Computed values

Calculations on a shorted capacitor of wurtzite Zn0.67Mg0.33O (0001) between V-ended VN(111) electrodes (8 cation planes thick, ordered alloy with zigzag chains of the rarer cation, rock-salt VN strained to fit the film, single domain, planes counted from the interface that the polarization points away from) with r2SCAN+rVV10 (remark: not checked against measurements; an electrode reconstructed; an interface reacted) yield a mean net Bader charge on the cations of cation layer 7 of 1.03 e and a mean net Bader charge on the cations of cation layer 8 of 0.51 e.
Calculations on Li on Ta's site in Ta4N5 (I4/m) (rich limits set by the pure elements or spontaneous vacancies, ignoring other compounds) with RPBE on r2SCAN geometries (remark: not checked against measurements) yield a solution energy of Li under Ta-rich conditions, relative to bulk Li of 0.06 eV and a solution energy of Li under N-rich conditions, relative to bulk Li of -1.71 eV.
Calculations on gaseous Sc(NHMe)3⁺ (doublet, cation of: tris(methylamido)scandium) with ωB97X-D3(BJ) yield a charge on the Sc atom from Hirshfeld population analysis (HPA) of 0.80 e, a least positive Hirshfeld charge on one methylamido ligand of -0.09 e, a most positive Hirshfeld charge on one methylamido ligand of 0.35 e, a Hirshfeld atomic spin population of scandium of 0.03, a lowest Hirshfeld spin population on one methylamido ligand of 0.01 and a highest Hirshfeld spin population on one methylamido ligand of 0.95.
Calculations on the cleavage of the Si–Si bond in the Si cluster model Si(SiH3)(OH)2-SiH3 by aqueous OH⁻ (no further explicit waters, etchant at 1 mol/L, associative path) with B3LYP-D4/C-PCM (remark: this method missed its lab check; with so few waters the barrier may be far off) yield a ΔG(lower → upper point) at T = 25 °C using the barrier-determining pair from ωB97M-V of 66.6 kJ mol⁻¹.
Calculations on amorphous InZnO_x (In/Zn = 1/3) (without defects) with DFT (r2SCAN) (remark: such values missed their lab check; a learned potential made the glass) yield a mean ¹⁷O QCC magnitude (C_Q, average of 7 quenched configurations) of 2.44 MHz, a site-averaged absolute NQCC (C_Q) of O-17, minimum among 7 quenched structures of 2.33 MHz, a mean absolute ¹⁷O quadrupolar coupling constant C_Q (maximum of 7 quenched samples) of 2.58 MHz, a 1σ sample-to-sample spread in the mean absolute ¹⁷O quadrupolar coupling constant C_Q across 7 quenched samples of 0.11 MHz, an average absolute ⁶⁷Zn quadrupole coupling constant C_Q over 7 quenched models of 20.5 MHz and a mean size of the quadrupole coupling C_Q of ⁶⁷Zn, lowest of 7 quenched samples of 18.9 MHz.
Calculations on the RhCl(CO)2* → Rh(CO)2* + Cl* elementary reaction on Si-terminated MnP-type RhSi ((011) facet, axes b < a < c) with an H precoverage of 12.6 per nm² (1.58 nm² of surface per periodic cell) with r2SCAN+rVV10//rev-vdW-DF2 (remark: the same calculation in rev-vdW-DF2 missed its lab check on clean surfaces' barriers; the layer rearranges into a higher form than its reference, and a lower one may exist; it may split as it lands) yield an intrinsic activation energy of the surface step, from the adsorbed reactant of 0.53 eV.
Calculations on the Ti_Ga defect in zinc-blende GaP (F-43m) (charge +1, atom: P with 1 Ti at 2.39 Å and 3 Ga at 2.39 Å, 2.4 Å from the defect) with DFT (r2SCAN) yield a P Bader charge q (ground state) of -0.96 e and a P Bader charge variation ΔQ with respect to the perfect lattice of -0.16 e.
Calculations on an O vacancy (charge +1; spin moment 1 μB; 4.7 Å into the amorphous Si4O5N2 from the interface; nearest its centre are H at 0.8 Å, Si at 1.9 Å and N at 2.5 Å) in a stack of Si4O5N2/Si(001) interface with PBEsol on HSE06 geometries (remark: atoms' shifts narrowly missed their lab check; one small model of the interface; atoms move off their sites; a bond of the stack has broken) yield a defect-induced Si 2p BE shift in the initial-state approximation (one atom, 1.9 Å from the defect center) of -0.68 eV, a defect-induced N 1s BE shift in the initial-state approximation (one atom, 2.5 Å from the defect center) of 0.22 eV, a defect-induced O 1s BE shift in the initial-state approximation (one atom, 2.6 Å from the defect center) of 1.19 eV, a defect-induced Si 2p BE shift in the initial-state approximation (one atom, 2.8 Å from the defect center) of 0.93 eV, a defect-induced N 1s BE shift in the initial-state approximation (one atom, 2.9 Å from the defect center) of 1.00 eV and a defect-induced O 1s BE shift in the initial-state approximation (one atom, 3.0 Å from the defect center) of 0.14 eV.
With LAK on r2SCAN geometries, we obtain for an O atom (bonded to 2 Ga and 1 Zn; 2.91 Å from the defect) at an O vacancy (charge 0; the missing O was bonded to 2 Ga and 1 Zn; nearest metals Ga at 1.6 Å, Ga at 1.7 Å, Zn at 2.6 Å, Ga at 3.0 Å and Ga at 3.3 Å) in amorphous GaZnO_x (Ga/Zn = 5/1) (remark: such values missed their lab check; a learned potential made the glass) a ¹⁷O quadrupolar coupling constant C_Q of 5.66 MHz.
With DFT (PBEsol), we obtain for the band of the Ga-O stretch of O bonded to Ga and Si (one mode per cell) at the reacting site before the step O-H* + O-SiH2(NHtBu)* → (O)2SiH2* + tBuNH2 (earlier: SiH2(NHtBu)2 binds at O-H and loses NHtBu as tBuNH2) on a-InGaZnO4 terminated by OH at an areal density of 6.9 nm⁻² (cell covering 1.2 square nanometres) (remark: one small patch, and a learned potential made the glass) an average bond length for the stretching mode of 1.799 Å.
Calculations on P on Si's site with added H near the interface of HfO2/SiO2 on Si(001) (at a depth of 2.1 Å in Si, measured from interface 1 between its upper (001) face and SiO2) with hybrid DFT (HSE06) (remark: one site in one model; shallow levels aren't counted; includes a wider rearrangement of the stack) yield a stable defect charge state q from VBM to CBM of Si of 0.00 e.
Calculations on inward migration of atomic nitrogen at the (100) surface of rhodium (weakest-bound N_ads of 3 per cell (5.2 atoms nm⁻²), starting in the first 2.15 Å below the surface and ending 2.15–4.3 Å below it, both at minimum-energy sites, coadsorbates staying on the surface) with RPBE + harmonic transition-state theory on rescaled rev-vdW-DF2 geometries and vibrations (remark: not checked against measurements) yield a log₁₀ rate constant (s⁻¹) at 200 °C of -6.1, a log₁₀ rate constant (s⁻¹) at 300 °C of -2.8 and a log₁₀ rate constant (s⁻¹) at 400 °C of -0.4.
With DFT (r2SCAN), we obtain for an O atom (bonded to 3 In; to 4 In without the defect; 3.81 Å from the defect) at interstitial H (charge +1; as a hydroxyl; nearest metals In at 2.3 Å, In at 2.6 Å, In at 2.7 Å, In at 2.9 Å and In at 3.3 Å) in a-InGaZnO (In:Ga:Zn = 3:1:1) (remark: not checked against measurements; a learned potential made the glass; includes a lasting rearrangement of the glass; without the cell's charged background, about 0.2 eV higher per unit of positive charge; with the core hole its sign may differ) an O 1s BE shift (initial state only) vs. mean O BE of the defect-free film of -0.67 eV and an initial-state O 1s core-level binding energy shift relative to the same atom in the defect-free structure of -0.63 eV.
Calculations on V_O-Ti_Hf in polar orthorhombic HfO2 (Pca2_1) (charge +1, spin 1/2, on the O site with 4 Hf at a mean 2.18 Å, about C1 symmetry, nucleus: Hf with 7 O at 2.03 to 2.26 Å, 3.36 Å from the atom with the most spin) with hybrid DFT (HSE06) (remark: hardly checked against measurements for such a metal; the electron may be partly the host's own; the isotropic part lacks core polarization) yield a smallest-magnitude principal value of the ¹⁷⁷Hf hyperfine tensor of 9.90 MHz, a ¹⁷⁷Hf HFC principal value A_ii (second largest in magnitude) of 10.5 MHz and a largest-magnitude principal value of the ¹⁷⁷Hf hyperfine tensor of 11.1 MHz.
Calculations on B diffusion along the coincidence interface of Cu(111) with bcc Ta(110) (CSL-type match of 14:10 surface cells, in-plane rotation 10.2°, Ta strain 3.1% and -2.7%) with RPBE (remark: the same calculation in r2SCAN missed its lab check; an idealized interface) yield a relative stability of substitutional B (energy above the lowest-energy B state there) of 1.10 eV and an energy of the B interstitial relative to the lowest-energy B configuration there of 0.00 eV.
Calculations on an F atom (in BF2; bonded to B) of reacted BF3 (split into BF2 (on Al and N) and F (on Al)) on bare AlN(10-10) (coverage 1.08 per nm²) with r2SCAN+rVV10 (remark: other products may be lower) yield a r(F-B) of 1.30 Å and a height h above the top non-H atom of the adsorbate-free slab of 2.6 Å.
Calculations on the reaction Si-Si + CH3OH → Si-OCH3 + H-Si of one molecule with one Si-Si bond in hydrogenated amorphous silicon (a-Si:H) containing 10% hydrogen (H12Si108 supercell) (at one 2.45 Å bond picked for a low transition state, with the attacked Si bonded to 1 H and 3 Si, and the leaving Si to 4 Si at angles of 109°, 119° and 122° to the bond) with rev-vdW-DF2 on r2SCAN+rVV10 geometries (remark: the same calculation in r2SCAN+rVV10 missed its lab check on reaction energies; a learned potential made the glass; some cells of the glass have a lower form; includes a settling of the glass itself) yield a product-state energy with the free molecule plus empty glass as the zero of energy (negative = more stable) of -1.76 eV.
With LAK on r2SCAN geometries, we obtain for Si (Fd-3m) with Zn on 3.12% of the Si sites (1.5×10²¹ cm⁻³) (periodic array of neutral dopants, at the undoped r2SCAN lattice, no spin-orbit coupling) (remark: not checked against measurements) a Fermi level depth below the valence band maximum (undoped host, rigid-band approximation, same hole concentration) of 0.594 eV and a Fermi-level DOS of the undoped crystal in the rigid-band approximation (RBA) at the same hole density p of 8.9e+21 per eV per cm³.
With HSE06-D3(BJ)//r2SCAN+rVV10, we obtain for the reaction Y* + 3 F* + 2 PMe3(g) → Y vacancy + YF3(PMe3)2(g) at a top Y atom (originally bonded to 3 O and 3 F) on F-terminated bixbyite Y2O3(111) (3.1 F nm⁻²) (simulation cell with a 1.94 nm² cross-section parallel to the surface) (remark: not checked against measurements) an energy of the overall reaction per atom removed of 6.42 eV.
With DFT (r2SCAN), we obtain for the 10 non-hydroxyl O atoms (those within 4 Å of the defect) at interstitial H (charge +1; as a hydroxyl; nearest metals In at 2.5 Å, In at 2.6 Å, In at 2.6 Å, In at 2.8 Å and In at 3.1 Å) in a-InGaZnO (In:Ga:Zn = 10:1:1) (remark: not checked against measurements; a learned potential made the glass; includes a lasting rearrangement of the glass; without the cell's charged background, about 0.2 eV higher per unit of positive charge) an average initial-state O 1s BE shift vs. the same atoms in the defect-free cell of -0.02 eV.
With harmonic transition-state theory on rev-vdW-DF2, we obtain for the reaction Ni(cyclo[C(CHCH3)CHCHCHCH])(EtCp)* → Ni(EtCp)* + cyclo[C(CHCH3)CHCHCHCH]* on Ni/Si-terminated NiSi(010) (axes b < a < c) (remark: this method missed its lab check on barriers; the surface itself rearranges) a log₁₀(k_−1/s⁻¹), reverse step, per site with θ = 1 for each reacting adsorbate, T = 300 °C of -2.7.
With ωB97M-V//ωB97X-D3(BJ), we obtain for the gas-phase dissociation RuH(hfac)(CO)2⁻ → RuH(hfac)(CO)⁻ + CO (hfac: hexafluoroacetylacetonato) (remark: not checked against measurements) a ΔE_diss(0 K) of 1.63 eV.
Calculations on O interstitial in amorphous In-Ga-Zn-O (In:Ga:Zn = 5:1:3) (E_F at the CBM, referenced to ½O2) with hybrid DFT (HSE06) (remark: a learned potential made the glass; not checked against measurements, and a related check on crystals missed) yield a σ(E_f) over sites, q = -2 of 0.38 eV.
With rev-vdW-DF2, we obtain for the band of the in-plane vibration of H bonded to three Mo (mixed with the up-and-down vibration of H bonded to three Mo; the higher in wavenumber of 2 such; one mode per cell) at the reacting site after the step N2H4 → NHNH2* + H* (N2H4 dissociates at a bond to H) on O-covered Mo(110) (2×1, 0.5 ML, threefold hollows) (cell covering 1.1 square nanometres) (remark: not checked against measurements; the product may have lower forms) an infrared intensity I_⊥ (per cell, field perpendicular to the surface plane) of 0.7 km/mol.